{"compound": "ordered Sc0.5Ga0.5N (10-10)", "space_group": "R-3m, No. 166", "system": "film 4.5 angstroms in thickness", "method": "optB88-vdW", "vacuum work function [eV]": 3.36}
{"compound": "MoSeTe", "space_group": "P-3m1", "system": "sheet, 1 layer", "method": "PBE+D3(BJ)", "remark": "doubtful", "CBM effective mass [m0]": 0.61}
{"compound": "WSnSe4", "space_group": "Imma, No. 74", "method": "PET-OMAD-S (machine-learned potential)", "heat of formation [eV per atom]": -0.30}
{"compound": "ordered Si0.5Ge0.25Sn0.25", "space_group": "P3m1, No. 156", "method": "r2SCAN", "near-Fermi-level density of states (DOS, window half-width ≈ 0.4 eV) [states/eV per atom]": 0.053}